Calculated properties

formula  space group  system  functional  result
tetragonal FeCoNi  #107  -  PBEsol  density of electronic states g(E) within roughly 0.4 eV on either side of the Fermi level 1.108 states/eV per atom; DOS spin polarization near EF -52.50 %; highest spin magnetic moment among all atomic sites 2.496 μB
orthorhombic SnSiO4  #31  -  PBE  average electron effective mass 0.30 m₀
InS  -  sheet, two layers, turned 180°, S over S  HSE06@PBE  ionization potential (IP) 6.69 eV
AgCu2Au  P3m1  -  PBEsol  volume 14.5 Å3/atom